DFT results

Crystal	Symmetry	Method	Result
hexagonal SrPt<sub>2</sub>Ge	P6<sub>3</sub>/mmc	r2SCAN+D3(BJ)-ATM	theoretical VBM–CBM gap 0.00 eV
monoclinic Nb<sub>2</sub>WSe<sub>6</sub>	C2/m	r2SCAN+D3(BJ)	a 16.30 Å; length of lattice vector b 3.437 Å; lattice parameter c 7.495 Å; density 7.145 g/cm3; avg. NN distance r<sub>NN</sub> 2.538 Å; β (conventional cell) 111.0 deg